Simulation summary

The point defect Zr_Hf in trigonal HfMoGe (P31m) (1 of 9 replaced) was studied in PBEsol, where its ΔE_sub equals -0.13 eV.

Within MACE-MPA-0+D3(BJ) (machine-learned potential), Cd substituting for Ga (site 2 of 3) in Ga2AlSb3 (Pmm2) (1 in 8) is found to have a ΔE_sub of 0.54 eV.

Within LDA, Bi substituting for Al (11-fold site) in Cu2Al3 (P-3m1) (1 in 18) (remark: doubtful: it includes the strain energy of another functional's geometry) is found to have a ΔE_sub of 2.03 eV.

Within mBEEF, the point defect Lu_In in InGaO₃ II (1 of 6 replaced) (remark: doubtful: it includes the strain energy of another functional's geometry) is found to have a ΔE_sub of -4.87 eV.

Within PBEsol, the point defect Cl_O (site 3 of 3) in orthorhombic LaLuSc₂O₆ (Imm2) (1 of 18 replaced) is found to have a ΔE_sub of 4.68 eV.

Ni substituting for Ag in AgGaTe2 (I-42d) (1 in 8) was studied in LDA (remark: doubtful: it includes the strain energy of another functional's geometry), where its ΔE_sub equals 0.79 eV.

Within PBEsol, the point defect Li_Pd (next to 4 Au, 7 Pd and 1 W) in orthorhombic WPd₄Au (Pmmm) (1 of 24 replaced) is found to have a ΔE_sub of -0.48 eV.

The point defect S_P (next to 3 P) in monoclinic P₂Se (P2₁/m) (1 of 16 replaced) was studied in r²SCAN+rVV10, where its ΔE_sub equals 0.70 eV.